Calculated properties

Task: estimate the r²SCAN+rVV10//rev-vdW-DF2 result for the reaction Hf(N(CH3)2)4(g) + SiH3CH3(g) → HfSi(s) + 4 CH3NCH2(g) + 3 H2(g) + CH4(g) (remark: this method missed its lab check, putting depositions too far uphill).
Answer: electronic energy change of the reaction, ΔE 5.15 eV, reaction free energy at 200 °C with each gas at 1 bar 0.74 eV, reaction free energy at 300 °C with each gas at 1 bar -0.05 eV and reaction free energy at 400 °C with each gas at 1 bar -0.83 eV

Task: estimate the HSE06 on r²SCAN+rVV10 geometries result for La-substituted Pbca HfO2 (antipolar orthorhombic), La/(all cations) = 6.25%, compensating O vacancy site fraction = 1.56% (clamped to the polar phase's (111) plane at 0% biaxial strain, in its own lowest orientation, one quasi-random Hf30La2O63 cell) (remark: not checked against measurements).
Answer: calculated band gap E_g (counting any defect levels) 5.2 eV

Q: What does binary-encounter-Bethe (BEB) theory on G0W0 levels//ωB97X-D3(BJ) give for gaseous Sn(iPr) (name: isopropyltin) (remark: not checked against measurements)?
A: The total electron-impact ionization cross section Q_ion(8 eV) is 0.470 Å², the total electron-impact ionization cross section Q_ion(10 eV) is 1.51 Å², the total electron-impact ionization cross section Q_ion(12 eV) is 2.46 Å², the total electron-impact ionization cross section Q_ion(15 eV) is 4.30 Å², the total electron-impact ionization cross section Q_ion(20 eV) is 7.59 Å² and the total electron-impact ionization cross section Q_ion(30 eV) is 11.7 Å².

Task: estimate the rev-vdW-DF2 result for an ordered monolayer of the silanetriol C6H3F5O3Si (O-H* + R-Si(OH)3 → O-Si(OH)2R* + H2O, R = pentafluorophenyl) on (0001) face of 4H-SiC fully covered with OH, one on each surface Si atom (3.05 molecules per nm², 1 per cell) (remark: this kind of calculation missed its lab check; on the hexagonally stacked one of this polytype's two terraces; the silanes aren't cross-linked).
Answer: monolayer thickness (top atom of the uncoated surface to top atom of the molecules, excluding H) 6.1 angstrom